DFT results

ωB97M-V/SMD//B3LYP-D4 run on H3PO4-promoted hydrolytic cleavage of the Si(OH)2-NH bond (Si–N) in cyclic Si(OH)2NH(SiH2NH)2 (a cluster model for silicon nitride) in water, 3 additional explicit water molecules, 1 M etchant, associative mechanism (remark: this method missed its lab check) finished: Gibbs free energy of the fourth transition state (Si-N bond cleavage) relative to the separated reactants at 25 °C = 31.8 kJ mol⁻¹, relative Gibbs energy of the post-reaction complex (25 °C, separated reactants as zero) = -28.2 kJ mol⁻¹
DLPNO-CCSD(T)/CBS//B3LYP-D4 plus ωB97M-V/SMD solvation run on cleavage of the Si–Si bond in the Si cluster model SiH2(OH)-Si(OH)3 by aqueous HF2⁻, 3 additional explicit water molecules, 1 M etchant, associative mechanism (remark: this method missed its lab check; in ωB97M-V/SMD it lies below a neighboring minimum, so is no barrier from that side) finished: ΔG(TS4) vs. separated reactants (H transfer, 25 °C) = 66.3 kJ mol⁻¹
r2SCAN-D4/SMD//B3LYP-D4 run on oxidative attack of HO2⁻ on the Si–Si bond of the SiH(SiH3)F–SiH3 cluster model of Si in water, microsolvated by 3 additional H2O, c(etchant) = 1 mol/L, oxidation in multiple steps (remark: this method missed its lab check) finished: Gibbs energy of the fourth transition state relative to the separated reactants (Si-O forms, Si-Si breaks, O-O breaks and H transfer, 25 °C) = -35.8 kJ/mol, relative Gibbs energy of the post-reaction complex (25 °C, separated reactants as zero) = -535.8 kJ mol⁻¹
LC-ωPBE-D3(BJ)/SMD//B3LYP-D4 run on GeHF2-GeH3 + F⁻ reaction in water (Ge-Ge cleavage, Ge cluster model), 3 additional explicit water molecules, 1 M etchant, associative mechanism (remark: this method missed its lab check) finished: ΔG(TS4) vs. separated reactants (H transfer, 25 °C) = 129.3 kJ mol⁻¹, relative Gibbs energy of the post-reaction complex (25 °C, separated reactants as zero) = -1.1 kJ mol⁻¹
r2SCAN-D4/SMD//B3LYP-D4 run on oxidation of the Ge–Si bond in Ge(SiH3)(OH)2-SiH3 (a cluster model of SiGe) by aqueous H2O2 in the presence of HF, extra explicit H2O: 3, etchant: 1 M and preassociated, oxidation: multistep (remark: this method missed its lab check; no saddle was found, so a constrained structure stands in for it) finished: relative Gibbs energy of TS4 (Si-O bond forming, 25 °C, separated reactants = 0) = 30.8 kJ mol⁻¹
PBE0-D3(BJ)/SMD//B3LYP-D4 run on the aqueous cleavage of the Si-O bond of SiF3-OSO2OH (a cluster model of SiO2 in sulfuric acid) by acid hydrolysis with H3O⁺, 3 further explicit waters, etchant at 1 mol/L, associative path (remark: this method missed its lab check; probably too high, as the hydronium must stay beside the bond) finished: Gibbs free energy of the fourth transition state (Si-O bond cleavage) relative to the separated reactants at 25 °C = 11.6 kJ mol⁻¹, relative Gibbs energy of the post-reaction complex (25 °C, separated reactants as zero) = -11.0 kJ mol⁻¹
ωB97M-V/C-PCM//B3LYP-D4 run on the aqueous cleavage of the Si-N bond of Si(SiH3)(NH2)2-NHSiH3 (a cluster model of silicon-rich nitride) by water (helped by H3PO4), 3 further explicit waters, etchant at 1 mol/L, associative path (remark: this method missed its lab check; in ωB97M-V/SMD it lies below a neighboring minimum, so is no barrier from that side) finished: ΔG(TS4) vs. separated reactants (H transfer, 25 °C) = -9.7 kJ mol⁻¹
LC-ωPBE-D3(BJ)/SMD//B3LYP-D4 run on H2SO4-facilitated splitting of the Si–N linkage of SiF3-NHSiH3 (a molecular model of silicon nitride) by water in aqueous media, explicit solvation by 3 extra waters, 1 molar etchant in preassociated form, associative channel (remark: this method missed its lab check; in ωB97M-V/SMD it lies below a neighboring minimum, so is no barrier from that side) finished: Gibbs free energy change at 25 °C from the separated reactants to transition state 4 (in which 2 H transfers occur) = -22.1 kJ mol⁻¹
r2SCAN-D4/SMD//B3LYP-D4 run on Si–N bond cleavage by F⁻ in the silicon nitride cluster model Si(NH2)2F-NHSiH3 in aqueous solution, 2 additional explicit water molecules, 1 M etchant, associative mechanism (remark: this method missed its lab check; in ωB97M-V/SMD it lies below a neighboring minimum, so is no barrier from that side) finished: ΔG(TS4) vs. separated reactants (H transfer, 25 °C) = 35.8 kJ mol⁻¹
LC-ωPBE-D3(BJ)/SMD//B3LYP-D4 run on aqueous-phase attack of the HF2⁻ ion that cleaves the Si–N bond of Si(NH2)2(OH)-N(SiH3)2 (a cluster representing silicon nitride), 3 additional explicit water molecules, 1 M etchant, associative mechanism (remark: this method missed its lab check) finished: Gibbs free energy of the fourth transition state (Si-N bond cleavage) relative to the separated reactants at 25 °C = 46.2 kJ mol⁻¹, relative Gibbs energy of the post-reaction complex (25 °C, separated reactants as zero) = -43.2 kJ mol⁻¹
ωB97M-V/SMD//B3LYP-D4 run on Si nitride Si-N bond cleavage by HF + H3O⁺ (Si(OH)3-NHSiF3 cluster, water as solvent), explicit solvation by 3 extra waters, 1 molar etchant in preassociated form, associative channel (remark: this method missed its lab check) finished: free energy of the fourth transition state (Si–N bond breaking with hydrogen transfer) with respect to the isolated reactants at 25 °C = 19.1 kJ mol⁻¹, relative Gibbs energy of the post-reaction complex (25 °C, separated reactants as zero) = -25.8 kJ mol⁻¹
DLPNO-CCSD(T)/CBS//B3LYP-D4 plus ωB97M-V/SMD solvation run on hydrolysis of the Si–O bond in the SiO2 cluster model Si(OSiH3)F2-OSiH3 by H2O in aqueous solution, associative route in pure H₂O, 3 explicit waters in addition to the reactants (remark: this method missed its lab check) finished: Gibbs free energy of the fourth transition state (Si-O bond cleavage) relative to the separated reactants at 25 °C = 52.7 kJ mol⁻¹, relative Gibbs energy of the post-reaction complex (25 °C, separated reactants as zero) = 34.4 kJ mol⁻¹
r2SCAN-D4/SMD//B3LYP-D4 run on Si nitride Si-N bond cleavage by H3PO4 + H3O⁺ (Si(NH2)3-NH2 cluster, water as solvent), explicit solvation by 3 extra waters, 1 molar etchant in preassociated form, associative channel (remark: this method missed its lab check; in ωB97M-V/SMD it lies below a neighboring minimum, so is no barrier from that side) finished: Gibbs free energy change at 25 °C from the separated reactants to transition state 4 (in which 2 H transfers occur) = -160.1 kJ mol⁻¹
PBE0-D3(BJ)/SMD//B3LYP-D4 run on hydrolysis of Si(OH)F2–OSi(OH)3 (a cluster mimicking SiO2) at the Si–O bond promoted by H3PO4(aq), 3 additional explicit water molecules, 1 M etchant, associative mechanism (remark: this method missed its lab check) finished: Gibbs free energy of the fourth transition state (Si-O bond cleavage) relative to the separated reactants at 25 °C = 52.2 kJ mol⁻¹, relative Gibbs energy of the post-reaction complex (25 °C, separated reactants as zero) = 9.0 kJ mol⁻¹
PBE0-D3(BJ)/SMD//B3LYP-D4 run on oxidative attack of HO2⁻ on the Si–Si bond of the Si(SiH3)2F–SiH3 cluster model of Si in water, microsolvated by 3 additional H2O, c(etchant) = 1 mol/L, oxidation in multiple steps (remark: this method missed its lab check) finished: Gibbs energy of the fourth transition state relative to the separated reactants (Si-O forms, Si-Si breaks, O-O breaks and H transfer, 25 °C) = -7.8 kJ/mol, relative Gibbs energy of the post-reaction complex (25 °C, separated reactants as zero) = -506.6 kJ mol⁻¹
PBE0-D3(BJ)/SMD//B3LYP-D4 run on the aqueous cleavage of the Si-O bond of Si(OSiH3)F2-OSiH3 (a cluster model of SiO2) by H2F3⁻, 3 further explicit waters, etchant at 1 mol/L, associative path (remark: this method missed its lab check) finished: Gibbs free energy of the fourth transition state (Si-O bond cleavage) relative to the separated reactants at 25 °C = 22.9 kJ mol⁻¹, relative Gibbs energy of the post-reaction complex (25 °C, separated reactants as zero) = -0.1 kJ mol⁻¹